Computed values

[r2SCAN+rVV10 with HSE06 band edges] BaYCuSe3 (No. 63), Mg substituting for Cu (Mg_Cu), in the growth limit that most favours this defect (remark: further charges may be stable): charge-state +1 formation energy (EF at the VB maximum) = -0.54 eV, charge-state 0 formation energy (EF at the VB maximum) = 1.19 eV
[r2SCAN] hexagonal tantalum disilicide, dilute Ca impurity (remark: it replaces Ta): solution energy E_sol at solute saturation = 2.97 eV, volume difference relative to the pure host = 9.9 Å³ per solute atom, strongest solute–vacancy binding energy among neighboring sites = 0.50 eV
[r2SCAN+U] SnVO(PO4) (No. 2), (100) surface plane, top layer O, then Sn: surface energy σ = 0.5 J m-2
[HSE06] gallium arsenide (GaAs) (No. 216), Si interstitial migration, zinc-blende, q = +2: ΔEm for 3D migration = 1.08 eV
[r2SCAN] GdTl (P4/mmm), (001) surface, ending in half a plane of Gd over Tl: surface energy σ = 1.4 J m-2
[r2SCAN+rVV10] Ge0.733In0.267Te (No. 225), chemically disordered alloy (remark: The cell didn't keep the structure that is given, since the atoms of one kind of site moved 0.13 Å together, so its values are those of a distorted form): cell volume per atom = 28 A^3/atom
[r2SCAN] magnesium cyanamide (MgCN2) (No. 194), (10-12) surface plane, top layer N, then C: E − E_VBM of occupied surface states = 0.90 eV, average surface stress (fxx + fyy)/2 (positive in tension) = -0.8 N/m
[CCSD(T) embedded in RPA+] ZnSe, Al migration by the vacancy mechanism, zinc-blende, on Zn's site, paired with a vacancy of Zn, charge -1 (remark: this method missed its lab check): ΔEm for three-dimensional migration = 1.44 eV
[r2SCAN+rVV10 with HSE06 band edges] Mg2CdZn2Te5 (No. 119), Nd substituting for Cd (Nd_Cd): zero-phonon line for hole capture in charge state 0 = 2.03 eV, relaxation energy E_rel (hole capture, initial charge 0) = 0.47 eV, emission peak energy for radiative hole capture in charge state 0 = 1.57 eV, PL FWHM (300 K, hole capture, initial charge 0) = 0.37 eV
[r2SCAN] Mn4As3 (No. 12), (001) surface plane, top layer Mn, then As, Mn, As, Mn and MnAs: vacuum work function = 3.4 eV
[r2SCAN+rVV10] La6SbP2Te3 (No. 12), (100) surface plane, top layer La, then SbTe: vacuum work function = 3.2 eV
[r2SCAN] ZnF2 (Pbcn): calculated electronic band gap = 4.4 eV; vs lab value: ZnF2 (P42/mnm): band gap 7.0 eV
[r2SCAN] In0.1Sc0.9TaO4 (No. 13), chemically disordered alloy: mean first-shell distance R for In–O pairs = 2.16 Å, mean first-shell distance R for Sc–O pairs = 2.12 Å
[r2SCAN] Sn0.881Ge0.119O2 (P42/mnm), random alloy: cell volume per atom = 12 A^3/atom
[r2SCAN+rVV10 with HSE06 band edges] β-lead(II) oxide, Cl substituting for O (Cl_O): ε(1+/0) − Ev = 2.95 eV, Ec − ε(1+/0) = 0.00 eV
[r2SCAN] CuGa2O(SeO3)3 (Pmna): nearest-neighbour Se–O distance = 1.69 Å, nearest-neighbour Ga–O distance = 1.84 Å, nearest-neighbour Cu–O distance = 1.91 Å